DFT results

compound, case, functional, remark, result
"SiOCH, modeled as methylated amorphous SiO2 with 2.8 Si-CH3 and 1.4 OH per nm²", "reaction O-H* + Ta(NMe2)5 → O-Ta(NMe2)4* + HNMe2 (Ta(NMe2)5 = pentakis(dimethylamido)tantalum) at a full inhibitor layer of bis(dimethylamino)dimethylsilane (bound by SiMe2(NMe2)2 + H* → SiC4H12N* + C2H7N; 0.7 per nm²), surface cell area 1.45 nm², p = 10 Pa", transition-state theory on r2SCAN+rVV10, "not checked against measurements; from a constrained structure, not a true saddle; one patch of a glass that a learned potential made; the slab may have a lower form; with estimated vibrations", "activation energy of the reaction from the adsorbed state, from the local Arrhenius slope at 250 °C 1.01 eV; log₁₀ of the Arrhenius prefactor for the surface reaction starting from the adsorbed state, in s⁻¹, at 250 °C 13.9; lg(k/s⁻¹) for the reaction starting from the adsorbed state, 250 °C 4.1; log10 of the backward rate constant (s⁻¹) at 250 °C 3.0; log10 of the reaction probability at 250 °C -9.5"
amorphous Si3N4 with 4.3 NH2 and 4.3 NH per nm², "reaction N-H* + AlCl3 → N-AlCl2* + HCl, 1.16 nm² cell, gas at 10 Pa", transition-state theory on optB88-vdW//r2SCAN+rVV10, r2SCAN+rVV10 missed its lab check on sticking probabilities; its edge-sharing tetrahedra may be unusually reactive; one patch of a glass that a learned potential made; the slab has a lower form, "activation energy of the reaction from the adsorbed state, from the local Arrhenius slope at 250 °C 1.05 eV; lg(k/s⁻¹) for the reaction starting from the adsorbed state, 250 °C 2.3; log10 of the reaction probability at 250 °C 0.0"
bare Ru(0001), "reaction Ru(EtCp)(dmpd) → C14H19Ru* + H* (by C-H scission; Ru(EtCp)(dmpd) = (2,4-dimethylpentadienyl)(ethylcyclopentadienyl)ruthenium), 1.01 nm² cell, gas at 10 Pa", transition-state theory on rev-vdW-DF2//r2SCAN+rVV10, this method missed its lab check on sticking probabilities; a lower path may exist; crowded by its periodic images; the adsorbed molecule has a nearly broken bond, "activation energy of the reaction from the adsorbed state, from the local Arrhenius slope at 250 °C 1.58 eV; lg(k/s⁻¹) for the reaction starting from the adsorbed state, 250 °C -0.6"